{"formula": "3C-SiC", "case": "Al-vacancy pair (Al_Si–V_C), 3C polytype, charge 0, spin 1/2, about Cs symmetry, nucleus: Si with 3 C at 1.87 to 1.90 Å, with the most spin", "xc": "HSE06", "remark": "the isotropic part lacks core polarization", "weakest principal silicon-29 hyperfine coupling [MHz]": -306, "²⁹Si A-tensor principal component of second-largest magnitude [MHz]": -308, "largest-magnitude principal value of the ²⁹Si hyperfine tensor [MHz]": -446}
{"formula": "quartz (SiO2)", "sg": "No. 154", "case": "Ge-Mg pair (Ge_Si–Mg_Si), charge -1, spin 1/2, about C1 symmetry, nucleus: Si with 4 O at 1.61 to 1.63 Å, 3.76 Å from the atom with the most spin", "xc": "HSE06", "remark": "HSE06, which gave the structure, may spread the hole too far; the isotropic part lacks core polarization", "weakest principal silicon-29 hyperfine coupling [MHz]": 15.4, "²⁹Si A-tensor principal component of second-largest magnitude [MHz]": 19.8, "largest-magnitude principal value of the ²⁹Si hyperfine tensor [MHz]": 20.1}
{"formula": "Si2N2O", "sg": "No. 36", "case": "Al-Al pair (Al_Si–Al_Si), charge +1, spin 3/2, about C1 symmetry, nucleus: Si with 1 O at 1.61 Å and 3 N at 1.70 to 1.77 Å, 3.51 Å from the atom with the most spin", "xc": "HSE06", "remark": "the isotropic part lacks core polarization", "weakest principal silicon-29 hyperfine coupling [MHz]": 8.58, "²⁹Si A-tensor principal component of second-largest magnitude [MHz]": 8.86, "largest-magnitude principal value of the ²⁹Si hyperfine tensor [MHz]": 9.15}
{"formula": "monoclinic HfO2", "sg": "No. 14", "case": "C-Si pair (C_O–Si_Hf), charge -1, spin 1/2, on the O site with 4 Hf at a mean 2.20 Å, about C1 symmetry, nucleus: Si with 3 O at 1.66 to 1.74 Å and 1 C at 1.85 Å, part of the defect, 1.85 Å from the atom with the most spin", "xc": "HSE06", "remark": "this charge is never the stable one; the isotropic part lacks core polarization", "weakest principal silicon-29 hyperfine coupling [MHz]": 44.4, "²⁹Si A-tensor principal component of second-largest magnitude [MHz]": 47.6, "largest-magnitude principal value of the ²⁹Si hyperfine tensor [MHz]": 49.9}